{"formula": "gaseous Y(OMe)2", "case": "name: dimethoxoyttrium", "xc": "binary-encounter-Bethe (BEB) theory on G0W0 levels//ωB97X-D3(BJ)", "remark": "not checked against measurements", "total electron-impact ionization cross section at 8 eV [Å²]": 1.10, "total electron-impact ionization cross section at 10 eV [Å²]": 1.83, "total electron-impact ionization cross section at 12 eV [Å²]": 2.98, "total electron-impact ionization cross section at 15 eV [Å²]": 4.57, "total electron-impact ionization cross section at 20 eV [Å²]": 7.67, "total electron-impact ionization cross section at 30 eV [Å²]": 11.6}
{"formula": "gaseous SnCl(NMe2)2", "case": "name: chlorobis(dimethylamido)tin", "xc": "binary-encounter-Bethe (BEB) theory on Hartree-Fock orbitals with an ωB97M-V threshold", "remark": "not checked against measurements; its ionization threshold is unsure", "total electron-impact ionization cross section at 8 eV [Å²]": 0.0843, "total electron-impact ionization cross section at 10 eV [Å²]": 0.536}
{"formula": "gaseous Co(iPr-amd)2", "case": "name: bis(N,N'-diisopropylacetamidinato)cobalt", "xc": "binary-encounter-Bethe (BEB) theory on Hartree-Fock orbitals with an ωB97M-V threshold", "remark": "not checked against measurements; its ionization threshold is unsure", "total electron-impact ionization cross section at 8 eV [Å²]": 0.0582, "total electron-impact ionization cross section at 10 eV [Å²]": 0.784, "total electron-impact ionization cross section at 12 eV [Å²]": 1.86, "total electron-impact ionization cross section at 15 eV [Å²]": 5.63, "total electron-impact ionization cross section at 20 eV [Å²]": 16.1, "total electron-impact ionization cross section at 30 eV [Å²]": 32.4}
{"formula": "gaseous Pt(CO)2(PMe3)", "case": "name: dicarbonyl(trimethylphosphine)platinum", "xc": "binary-encounter-Bethe (BEB) theory on Hartree-Fock orbitals with an ωB97M-V threshold", "remark": "not checked against measurements", "total electron-impact ionization cross section at 8 eV [Å²]": 0.0516, "total electron-impact ionization cross section at 10 eV [Å²]": 0.541, "total electron-impact ionization cross section at 12 eV [Å²]": 1.47, "total electron-impact ionization cross section at 15 eV [Å²]": 3.30, "total electron-impact ionization cross section at 20 eV [Å²]": 7.67, "total electron-impact ionization cross section at 30 eV [Å²]": 15.0}